First-principles data

F2 adsorbed on Si(100)-(2×1), with one H on each dimer atom, coverage 0.85 per nm², reacted: split into 2 × F (on Si), 1 F-F bond opened by r2SCAN+rVV10 → VL shift upon adsorption 0.21 eV
SiBr2I* → SiBrI* + Br* on Si-terminated TiSi(210) (b < c < a) by rev-vdW-DF2 (remark: the saddle is mainly another motion than the bond's breaking) → d_TS(Si-Br), breaking bond 2.37 Å, magnitude of the imaginary vibrational wavenumber at the saddle point, slab kept rigid 17 1/cm, net Bader charge on the adsorbate in the activated complex -0.76 e, ZPVE correction to the forward barrier height -0.01 eV
TiB2 (P6/mmm, #191), copper diffusion by exchange with a vacancy, on the Ti sublattice, in a pair with one Ti vacancy by optB86b-vdW on r2SCAN geometries (remark: the same calculation in r2SCAN missed its lab check; may not be converged with the cell's size; an upper bound) → diffusion activation energy at constant vacancy concentration 4.81 eV
gas-phase dissociative electron attachment e⁻ + AlCpCl → AlCp + Cl⁻ by B2GP-PLYP-D3(BJ)//ωB97X-D3(BJ) (remark: not checked against measurements) → thermochemical onset at 0 K -0.77 eV
amorphous indium-zinc oxide (5:1 In:Zn), In atom (bonded to 6 O at 2.07 to 2.42 Å), quenched sample no. 1, free of defects by r2SCAN (remark: such values missed their lab check, which had only other elements; a learned potential made the glass) → nuclear quadrupole interaction constant C_Q(¹¹⁵In) 192 MHz, electric-field-gradient (EFG) asymmetry η 0.36
reaction Ru(CO)* → Ru* + CO* on Ru(0001) precovered with 9.8 CO per nm², 1.02 nm² surface supercell by r2SCAN+rVV10//rev-vdW-DF2 (remark: the same calculation in rev-vdW-DF2 missed its lab check on clean surfaces' barriers; an adsorbed state may be short-lived; only an estimate, as no saddle converged) → E_a from the adsorbed reactant 0.20 eV
β-ZrF4 (-111) facet, ligand transfer F* + SiHCl(CH3)2 → Cl* + SiHF(CH3)2, which hands Cl to a top Zr atom (originally bonded to 6 F), surface unit cell of 1.80 nm² by r2SCAN+rVV10 → d(Cl–Zr) of the new bond in the product 2.33 Å
zinc-blende GaAs (F-43m), H on As's site, charge +2, H relaxed off the site, no free-carrier scattering, 1e20 defects/cm³ by r2SCAN + T-matrix and Boltzmann transport (remark: this method missed its lab check on dopants that give free carriers; the defect's scattering is probably a little low; rough, as an atom is too loosely held to be harmonic) → lattice thermal conductivity κ_L at 200 K 18.0 W/m-K, lattice thermal conductivity κ_L at 400 K 11.7 W/m-K, lattice thermal conductivity κ_L at 600 K 8.93 W/m-K
rutile-phase TiO2 containing 2 Al in place of Ti and 1 vacant O site per 8 formula units, film orientation: (001), biaxial strain: +1%, space group: Cm, configuration: lowest in energy found, axes: ideal rutile cell with a ≤ b by LDA (remark: not checked against measurements; undoped rutile TiO2 comes out much too soft; includes local shifts around the defects) → average polar displacement of Ti along a 0.038 Å, b component of the average Ti polar displacement 0.038 Å, mean Ti polar displacement along the c axis 0.040 Å, ionic polarization P_ion (nominal charges) 12.5 μC/cm²
Ga2O3 (amorphous), Ga atom (bonded to 5 O; 3.57 Å from the defect) at an O vacancy (charge 0; the missing O was bonded to 3 Ga; nearest metals Ga at 1.5 Å, Ga at 1.7 Å, Ga at 2.2 Å, Ga at 3.3 Å and Ga at 3.5 Å) by LAK on r2SCAN geometries (remark: such values missed their lab check; a learned potential made the glass) → nuclear quadrupole coupling constant C_Q of ⁷¹Ga 8.2 MHz
InGaZnO4 in a low-density amorphous state at 5.53 g/cm³, In atom (bonded to 6 O at 2.07 to 2.25 Å), quenched sample no. 5, free of defects by HSE06 on r2SCAN geometries (remark: such values missed their lab check, which had only other elements; a learned potential made the glass; the sign means little, as η is near 1) → nuclear quadrupole interaction constant C_Q(¹¹⁵In) -163 MHz
CCN* → CN* + C* step on the Al-terminated (001) facet of θ-CuAl2 by RPBE//rev-vdW-DF2 (remark: not checked against measurements; the surface itself rearranges) → reaction energy relative to isolated adsorbed species, without coadsorbate interactions 0.88 eV